Simulation summary

formula & space group & case & theory & remark & result \\
\hline
single N-for-O substitution in a low-density model of amorphous InGaZnO4 at 4.75 g/cm³ & - & mean across sites & HSE06 (relaxed in HSE06) & a learned potential made the glass; not checked against measurements, and a related check on crystals missed; the sites that gave a value needn't be typical & O vacancy filling energy relative to ½N2 (q = +2 empty, q = -1 filled, E_F at the CBM, negative if exothermic) -0.51 eV \\
monoclinic (P21/c) ZrO2 with Mo on 6.25% of the cation sites and compensating vacancies on 3.12% of the cation sites & - & stress-free, one quasi-random Zr29Mo2O64 cell & r²SCAN+rVV10 & - & density 5.780 g/cm^3; effective polar phonon wavenumber 343 cm⁻¹ \\
shorted capacitor of polar (Pca21) Hf0.5Zr0.5O2 (001) on Ti-ended TiN(111) and under W(110) & - & 8 cation planes thick, ordered alloy, rock-salt TiN and bcc W strained to fit the film, abrupt single-domain model, polarization counted from cubic fluorite, polarized toward the top interface, at the interface that the polarization points toward & r²SCAN+rVV10 & not checked against measurements & d_int (last cation plane of the film to first plane of the electrode) 2.54 Å; corrugation of the electrode plane nearest the film 0.33 Å; net Bader charge on the half of the electrode adjacent to the interface -0.23 e/nm²; average atoms-in-molecules (AIM) charge q(O) of the film's outermost oxygen -1.26 e; maximum protrusion of film oxygen beyond the film's outermost cations 0.87 Å \\
adsorbate-free monoclinic HfO2(-111) & - & band of the antisymmetric deformation of CH3 bonded to N (the lower in wavenumber of 2 such; 2 modes per cell) at the reacting site after the step SiMe3(NMe2) → SiMe3* + NMe2*, computational cell 1.3 nm² in area & r²SCAN+rVV10 & such values missed their lab check in r2SCAN+rVV10; the product may have lower forms & harmonic wavenumber of the lowest mode in the band 1457 cm⁻¹; harmonic wavenumber of the highest mode in the band 1473 cm⁻¹ \\
Pca2_1 Hf0.5Zr0.5O2 (001) slab in vacuum (6 cation layers) & - & polar axis ∥ c, alternating Hf/Zr planes, 1 H2O added per face per 26 Å², +/− faces from as-cut P & r²SCAN+rVV10 & not checked against measurements; the film left that phase as it relaxed, and what it became depends on the search & ⟨d(M–OH)⟩ for μ_2-OH on the P− face 2.18 Å; avg. Bader partial charge of OH (bound to 2 cations, negative polar surface) -0.68 e \\
zinc(II) oxide & - & pair made of Cu replacing Zn and the Zn vacancy, charge -1, spin 1, about Cs symmetry, nucleus: Zn with 4 O at 1.96 to 2.01 Å, 3.28 Å from the atom with the most spin, mean of 2 alike & hybrid DFT (HSE06) & - & eQV_zz/h (⁶⁷Zn) 6.91 MHz; EFG asymmetry parameter η 0.42; Voronoi atomic spin population ρ 0.001 electrons; integrated s spin density inside the atomic PAW sphere -0.001 electrons; l = 1 component of the spin population in the atom's PAW sphere -0.001 electrons; d contribution to the site's PAW-sphere spin magnetisation 0.003 electrons \\
the Σ13 (431)[-111] symmetric tilt grain boundary in diamond-cubic C & - & - & DFT-PBEsol & not checked against measurements & excess energy of the grain boundary per unit area 3.359 J m-2 \\
clean Si(001)-2×1 & - & reaction SnCl2(g) → SnCl2* (addition to dangling bonds; the Sn atom bridges the two sites) at the two atoms of one dimer (bare Si and bare Si), 2.36 nm² cell & r²SCAN+rVV10 & this method missed its lab check on barriers; no saddle was found & activation energy from the start of the reaction path 0.00 eV \\
gaseous SiClI3 & - & 10 Pa in a N2 background of 100 Pa & unimolecular rate theory on r²SCAN-D4//PBE0-D3(BJ) & the same calculation in ωB97M-V missed its lab check on main-group rates & upper bound on the total one-step unimolecular decomposition rate constant, as log10(k/s⁻¹), at 100 °C -20.1; upper bound on the total one-step unimolecular decomposition rate constant, as log10(k/s⁻¹), at 200 °C -13.0; upper bound on the total one-step unimolecular decomposition rate constant, as log10(k/s⁻¹), at 300 °C -8.4; upper bound on the total one-step unimolecular decomposition rate constant, as log10(k/s⁻¹), at 400 °C -5.3; T at which k_uni,max = 0.01 s⁻¹ (upper bound, all one-step unimolecular decomposition channels) 565 °C \\
Mg+Ti co-substituted rocksalt GaN (cation-site fractions: 4.17% Mg, 4.17% Ti) & - & fully relaxed, single Ga44Mg2Ti2N48 SQS & DFT-PBEsol & the same calculation in r2SCAN+rVV10 missed its lab check & energy above the wurtzite phase 743.0 meV per formula unit \\
gas-phase ion-pair formation e⁻ + BMe(PH3) → B(PH3)⁺ + CH3⁻ + e⁻ & - & - & ωB97M-V//ωB97X-D3(BJ) & not checked against measurements; a ground state's spin is unsure & thermodynamic threshold (T = 0 K) 10.31 eV \\
zirconium trialuminide (110) surface & I4/mmm & outer planes as cut: Al4/Al2Zr2/Al4/Al2Zr2 at depths of 0.0/1.4/2.8/4.3 Å, axes: 4.0 × 4.0 × 17.3 Å & RPBE//rev-vdW-DF2 & not checked against measurements & specific surface energy (at mid-range chemical potentials) 1.18 J m-2 \\
bare (100) face of TiN vs. amorphous SiO2 with 4.1 OH per nm² & - & initial uptake of bis(ethylbenzene)molybdenum after the inhibitor pyridine (100 Pa; a full layer wherever it stays), precursor supplied at 10 Pa & transition-state theory on optB88-vdW//r²SCAN+rVV10 (no better than guessing on published processes) & r2SCAN+rVV10 missed its lab check on sticking probabilities; first steps on ideal surfaces, not a film's selectivity; one patch of a glass that a learned potential made; the limits are for a further step that takes 1 s or no time; the slab has a lower form; this approach missed its lab check on selectivity; uptake on SiO2 is rough; uptake on TiN(100) is rough & lower-bound log₁₀ uptake-rate ratio, TiN(100)/SiO2, at 150 °C -26.2; lower-bound log₁₀ uptake-rate ratio, TiN(100)/SiO2, at 250 °C -20.3; lower-bound log₁₀ uptake-rate ratio, TiN(100)/SiO2, at 350 °C -17.0; upper-bound log10 uptake-rate ratio TiN(100)/SiO2 at 150 °C -23.0; upper-bound log10 uptake-rate ratio TiN(100)/SiO2 at 250 °C -16.0; upper-bound log10 uptake-rate ratio TiN(100)/SiO2 at 350 °C -11.2 \\
In-Ga-Zn oxide (amorphous, 1:1:2 metal atomic ratio) & - & O atom (bonded to 1 Ga and 3 Zn; 3.52 Å from the defect) at an O vacancy (charge +2; the missing O was bonded to 1 In, 1 Ga and 2 Zn; nearest metals Zn at 1.8 Å, In at 2.3 Å, Zn at 2.5 Å, Zn at 3.0 Å and Ga at 3.1 Å) & LAK on r²SCAN geometries & such values missed their lab check; a learned potential made the glass; includes a lasting rearrangement of the glass & ¹⁷O quadrupole coupling C_Q (eQV_zz/h) -2.55 MHz \\
CF3COOH on amorphous SiO2 with 4.1 OH/nm² & - & non-dissociative adsorption, θ = 0.69 nm⁻² & r²SCAN+rVV10 & one small patch, and a learned potential made the glass; the surface is metastable, as it has a lower form & distortion energy of the surface on adsorption 0.07 eV; adsorbate preparation energy 0.05 eV; interaction energy (E_int) of the distorted fragments, adsorbate and surface -1.15 eV; nonlocal dispersion component of E_ads -0.34 eV \\
Si4O5N2/Si(001) interface & - & Si atom (bonded to 3 O at 1.58 to 1.74 Å and 1 N at 1.69 Å; 1.8 Å from the defect's centre; 1.6 Å into the amorphous Si4O5N2 from the interface) at an N vacancy (charge +1; 3.0 Å into the amorphous Si4O5N2 from the interface) in a stack & r²SCAN ΔSCF on HSE06 geometries & atoms' shifts narrowly missed their lab check; one small model of the interface; atoms move off their sites; the frozen core made Si's shifts 12% too large in test molecules & Si 2p BE shift vs. the same atom without the defect 1.53 eV \\
gas-phase dissociation hmds → (CH3)3SiN + SiMe3 & - & parent molecule: bis(trimethylsilyl)aminyl radical & CCSD(T)//ωB97X-D3(BJ) & not checked against measurements & ΔE_diss(0 K) 4.40 eV \\
perovskite SrTiO3 with 1 In for Ti and 1 Ta for Ti in 4 formula units & - & lowest arrangement found, stress-free, space group P1, pseudocubic axes a ≤ b ≤ c & r²SCAN+rVV10 & not checked against measurements & lattice parameter a 3.967 Å; length of lattice vector b 3.974 Å; unit cell parameter c 3.995 Å; unit-cell volume per formula unit (V/Z) 62.98 Å^3; average inter-octahedral bond angle at the shared anions 165.0 deg; max. cell-angle deviation from 90° 0.2 deg \\
NiCl2(10-14) & - & ligand transfer Cl* + Al(CH3)3 → CH3* + AlCl(CH3)2, which hands CH3 to a top Ni atom (originally bonded to 5 Cl), periodic surface cell, 1.44 nm² in area & rev-vdW-DF2//r²SCAN+rVV10 & not checked against measurements; its electronic state is in doubt; the product has a lower form & E_rxn, isolated reactants to isolated products 0.11 eV \\
interstitial Cl in amorphous In-Ga oxide (In:Ga = 1:5) & - & at a site where it rests at charge -1 as a chloride ion, with Cl bonded to Ga at 2.43 Å, Fermi level at the conduction band minimum, against ½Cl2 & hybrid DFT (HSE06) & a learned potential made the glass; not checked against measurements; one site in one model & formation energy of the defect in the -1 charge state -1.44 eV \\
gas-phase DEA reaction CH3CHF + e⁻ → C2H3F + H⁻ & - & parent molecule: 1-fluoroethyl radical & PBE0-D3(BJ)//ωB97X-D3(BJ) & not checked against measurements & thermodynamic threshold (T = 0 K) 1.07 eV \\
3R-molybdenum(IV) sulfide & R3m & N interstitial & DD-RSH-CAM & a lower state may be missing; this method missed its lab check & most positive stable charge state 0.00 e; lowest value of q among the stable charge states -1 e \\
amorphous Ga-Zn oxide (Ga:Zn = 2:1) & - & O atom (bonded to 3 Ga at 1.81 to 1.90 Å), defect-free, quenched sample 1 & r²SCAN with semicore states & such values missed their lab check; a learned potential made the glass & ¹⁷O quadrupole coupling C_Q (eQV_zz/h) 6.01 MHz \\
gas-phase reaction ZnCl(OEt) → ZnHCl + MeCHO & - & - & transition-state theory on ωB97M-V//PBE0-D3(BJ) & not checked against measurements & log10 of the high-pressure-limit rate constant in s⁻¹ at 200 °C -2.9; log10 of the high-pressure-limit rate constant in s⁻¹ at 300 °C -0.1; log10 of the high-pressure-limit rate constant in s⁻¹ at 400 °C 1.9 \\
diethylzinc on clean Rh(111) & - & coverage 1.01 per nm², reacted: split into ZnC2H5 (on Rh) and C2H5 (on Rh), 1 Zn-C bond opened & rev-vdW-DF2 & - & d_min(C_ads-Rh_surf) 2.12 Å \\
monoclinic (P21/c) HfO2 with Si on 3.12% of the cation sites and uncompensated vacancies on 1.56% of the O sites & - & stress-free, one quasi-random Hf31SiO63 cell & r²SCAN+rVV10 & - & monoclinic angle 99.6 deg; volume per cation 34.36 Å^3 \\
C-decorated Σ7(321)/[-111] STGB in bcc-W & - & interstitial site, solute coverage 1.06 atoms/nm² & DFT (r2SCAN) & - & nearest-neighbour C–W spacing (minimum) 2.09 Å; net atomic charge of the C solute from Bader analysis -1.52 e; normal expansion relative to the clean grain boundary 0.04 Å \\
organosilicate glass (SiCOH) with one methyl group to three Si (modelled as Si30C10O55H30) & - & reaction Si-CH3 + NH3 → Si-NH2 + CH4 of one molecule with one Si-CH3 bond, at one 1.83 Å bond picked as typical, with the attacked Si bonded to 3 O and 1 C, and the leaving C to 3 H and 1 Si at angles of 110°, 111° and 111° to the bond, with the molecule beside it, before it reacts & r²SCAN+rVV10 & the glass is a bond-switching model & interatomic distance from the attacked Si center to the leaving-group C 1.83 Å; Si(attacked)–N(molecule) distance 4.33 Å; internuclear distance r from the transferred H to the N of the attacking molecule 1.02 Å; distance d(C–H) between the leaving and transferred atoms 4.63 Å \\
H3PO4-induced scission of the Ge–O linkage of GeH3-OH in the aqueous phase & - & plus 3 explicit H2O, etchant conc. 1 M, proceeding associatively & ωB97M-V/SMD//B3LYP-D4 & this method missed its lab check & ΔG‡(25 °C, largest rise from reactants or any earlier minimum) 54.1 kJ mol⁻¹; log₁₀(k_TST/s⁻¹) per bond (25 °C, [etchant] = 1 M) 3.3; common logarithm of the per-bond second-order rate constant k_2 in L mol⁻¹ s⁻¹ (Eyring theory, 25 °C, infinite dilution) 3.3 \\
cobalt metal & P6_3/mmc & decohesion at a (0001) layer of interstitial hydrogen atoms, H at the cleaved surface after relaxation, H areal density 6.37 nm⁻², i.e. 1 per 3 in-plane primitive cells, uncharged cell, interlayer spacing 1.98 Å at the cut & DFT-PBEsol & - & QTAIM atomic charge q(H) -0.26 e; nearest H–Co separation 1.723 Å; H height above the topmost host atom 0.97 Å; atomic magnetic moment of hydrogen 0.02 Bohr magnetons \\
gaseous MoH & - & name: molybdenum monohydride & ωB97X-D3(BJ) & - & Hirshfeld charge of the molybdenum atom 0.18 e; Hirshfeld charge of the hydrogen atom -0.18 e; Hirshfeld spin on Mo 4.99; Hirshfeld spin on H 0.01 \\
gallium(III) arsenide & - & Ru replacing Ga, charge +1, atom: As with 1 Ru at 2.37 Å and 3 Ga at 2.50 Å, 2.4 Å from the defect & DFT (r2SCAN) & - & ground-state Bader charge of As -0.46 e; Δq_Bader(As) relative to the pristine bulk 0.21 e \\